Computed values

HISS predicts that the •Si≡Si3 defect near the SiO₂/Si(001) interface (0.7 Å into the Si from interface 2, total charge +1, reaction: Si-H + H in a bond of the channel → bare Si + H2) (remark: one path at one site in one model; an end point may not be fully relaxed; the reactants have a lower arrangement; the same calculation in HSE06 missed its lab check) has an energy of the initial state relative to the neutral dangling bond alone, H2 in the gas and a hole at the valence edge of Si of -0.47 eV.
r2SCAN meta-GGA predicts that Si dangling bond with two Si and one O back bonds near the Si(001)/Al₂O₃ interface (0.6 Å into the Si from interface 1, the upper (001) face of Si against Al2O3, total charge +1, reaction: Si-H + H in a bond of the channel → bare Si + H2) (remark: one path at one site in one model; an end point may not be fully relaxed; the same calculation in HSE06 missed its lab check) has an energy of the initial state relative to the neutral dangling bond alone, H2 in the gas and a hole at the valence edge of Si of -0.31 eV.